Simulation summary

GePdTi [P31m, No. 157], neutral vacant Ge site (next to 3 Pd and 6 Ti), vs. pure elements, 27 atoms/cell
functional: PBEsol
remark: doubtful: it includes the strain energy of another functional's geometry
formation energy: 3.4 eV